DFT results

CaC6 (space group R-3m), La substituting for Ca, 1 in 8 by DFT (r2SCAN) (remark: doubtful) => substitution energy -0.38 eV
HfZrAl4 (space group F-43m), Sc substituting for Zr, 1 in 4 by DFT (PBEsol) => substitution energy 0.18 eV
Co2PtCu4Al3 (space group P3m1), Zn substituting for Cu (site 4 of 4), 1 in 12 by DFT (PBEsol) => substitution energy -0.38 eV
LaMo6Se8 (space group R-3), P substituting for Se (4-fold site), 1 in 16 by MACE-MPA-0 (machine-learned potential) => substitution energy 0.77 eV
orthorhombic BaMg2Ga6 (space group #71), Ba-site Sr (SrBa), 1 in 4 by DFT (r2SCAN) => substitution energy 0.14 eV
tetragonal Cs2PdI2Br4 (space group #139), Br-site Se (SeBr), 1 in 16 by SevenNet-l3i5 (machine-learned potential) => substitution energy 1.01 eV
hexagonal MgHf4InC2 (space group #187), In-site Cd (CdIn), 1 in 4 by r2SCAN+SOC (remark: doubtful: it includes the strain energy of another functional's geometry) => substitution energy 0.72 eV
monoclinic Si7C3 (space group #8), Si-site Bi (BiSi) (site 4 of 7), 1 in 21 by PET-OMAD-S (machine-learned potential) => substitution energy 2.19 eV
tetragonal ZnInAlTe4 (space group #82), In-site Pb (PbIn), 1 in 8 by SevenNet-l3i5+D3(BJ) (machine-learned potential) => substitution energy 0.55 eV
monoclinic Cu2CdSnSSe3 (space group #8), Se-site As (AsSe) (site 2 of 2), 1 in 12 by SG4 (remark: doubtful: it includes the strain energy of another functional's geometry) => substitution energy 1.12 eV
orthorhombic BaVO2H (space group #47), O-site N (N(O)), 1 in 12 by hybrid DFT (HSE06) (remark: doubtful: it includes the strain energy of another functional's geometry) => substitution energy 3.67 eV
trigonal La3BiSe2 (space group #164), Se-site I (ISe), 1 in 8 by rVV10 (remark: doubtful: it includes the strain energy of another functional's geometry) => substitution energy 1.45 eV